Q: What does r2SCAN+rVV10 give for a shorted capacitor of polar (Pca21) Hf0.5Zr0.5O2 (001) on Ti-ended TiN(111) and under Pd(111) (8 cation planes thick, ordered alloy, rock-salt TiN and fcc Pd strained to fit the film, abrupt single-domain model, polarization counted from cubic fluorite, polarized away from the top interface, planes counted from the interface that the polarization points away from) (remark: not checked against measurements; the top electrode is strained by up to 5.4%; the film became distorted at an interface)?
A: The mean net Bader charge on the cations of cation layer 1 is 2.57 e, the mean net Bader charge on the cations of cation layer 2 is 2.67 e, the mean net Bader charge on the cations of cation layer 3 is 2.67 e, the mean net Bader charge on the cations of cation layer 4 is 2.67 e, the mean net Bader charge on the cations of cation layer 5 is 2.67 e and the mean net Bader charge on the cations of cation layer 6 is 2.65 e.

Task: estimate the r2SCAN+rVV10 result for a wurtzite Al0.67Sc0.33N(0001) thin-film capacitor with its top and bottom Mo(110) electrodes shorted together (8 cation planes thick, ordered alloy with zigzag chains of the rarer cation, bcc Mo strained to fit the film, single domain, with 1/3 F added for each outermost cation at its top interface, polarized away from the top interface, planes counted from the interface that the polarization points away from) (remark: not checked against measurements; an interface reacted).
Answer: mean net Bader charge on the cations of cation layer 1 2.21 e, mean net Bader charge on the cations of cation layer 2 2.23 e, mean net Bader charge on the cations of cation layer 3 2.23 e, mean net Bader charge on the cations of cation layer 4 2.23 e, mean net Bader charge on the cations of cation layer 5 2.22 e and mean net Bader charge on the cations of cation layer 6 2.22 e

Task: estimate the r2SCAN+rVV10 result for an MFM capacitor at 0 V (ferroelectric: Pca21 Hf0.5Zr0.5O2 (111), both electrodes: Rh (111)) (6 cation planes thick, ordered alloy, fcc Rh strained to fit the film, abrupt single-domain model, polarization counted from cubic fluorite, with 1/2 N added for each outermost cation at its top interface, polarized toward the top interface, planes counted from the interface that the polarization points away from) (remark: not checked against measurements).
Answer: mean net Bader charge on the cations of cation layer 1 2.59 e, mean net Bader charge on the cations of cation layer 2 2.67 e, mean net Bader charge on the cations of cation layer 3 2.67 e, mean net Bader charge on the cations of cation layer 4 2.67 e, mean net Bader charge on the cations of cation layer 5 2.67 e and mean net Bader charge on the cations of cation layer 6 2.60 e

Q: What does r2SCAN+rVV10 give for a shorted FeCAP made of (001)-oriented Pca21 ZrO2 and W(110) electrodes (8 cation planes thick, bcc W strained to fit the film, abrupt single-domain model, polarization counted from cubic fluorite, with 1/2 F added for each outermost cation at its top interface, polarized away from the top interface, planes counted from the interface that the polarization points away from) (remark: not checked against measurements)?
A: The mean net Bader charge on the cations of cation layer 1 is 2.59 e, the mean net Bader charge on the cations of cation layer 2 is 2.68 e, the mean net Bader charge on the cations of cation layer 3 is 2.68 e, the mean net Bader charge on the cations of cation layer 4 is 2.68 e, the mean net Bader charge on the cations of cation layer 5 is 2.68 e and the mean net Bader charge on the cations of cation layer 6 is 2.68 e.

Task: estimate the r2SCAN+rVV10 result for the RuO2/AlN/RuO2 stack in short circuit ((0001)-oriented wurtzite film, O-terminated (101) electrodes) (8 cation planes thick, rutile RuO2 strained to fit the film, single domain, polarized from bottom to top, with one N moved from the film's outermost layer into the electrode at the top interface, one per 50 Å², neutral cell, planes counted from the interface that the polarization points away from) (remark: not checked against measurements; an electrode reconstructed).
Answer: mean net Bader charge on the cations of cation layer 1 2.42 e, mean net Bader charge on the cations of cation layer 2 2.40 e, mean net Bader charge on the cations of cation layer 3 2.40 e, mean net Bader charge on the cations of cation layer 4 2.40 e, mean net Bader charge on the cations of cation layer 5 2.40 e and mean net Bader charge on the cations of cation layer 6 2.40 e

Q: What does r2SCAN+rVV10 give for a short-circuited capacitor of wurtzite Al0.67Sc0.33N (0001) between a W(110) bottom electrode and an Al(111) top electrode (8 cation planes thick, ordered alloy with zigzag chains of the rarer cation, bcc W and fcc Al strained to fit the film, abrupt single-domain model, polarized away from the top interface, planes counted from the interface that the polarization points away from) (remark: not checked against measurements; an electrode reconstructed)?
A: The mean net Bader charge on the cations of cation layer 1 is 2.22 e, the mean net Bader charge on the cations of cation layer 2 is 2.23 e, the mean net Bader charge on the cations of cation layer 3 is 2.22 e, the mean net Bader charge on the cations of cation layer 4 is 2.22 e, the mean net Bader charge on the cations of cation layer 5 is 2.23 e and the mean net Bader charge on the cations of cation layer 6 is 2.22 e.